Cd4HgS4Te [Cm, No. 8], biaxial ε_∥ = -0.8%, (001) plane by r²SCAN => energy relative to the unstrained cell 0.748 meV/atom, mean in-plane stress, positive in tension -0.470 GPa
HfPdSi4Zr2 [Pm, No. 6], uniaxially strained by +3.6% along [100], zero transverse strain by MACE-MPA-0 (machine-learned potential) => energy relative to the unstrained cell 14.49 meV/atom, uniaxial stress, positive in tension 7.120 GPa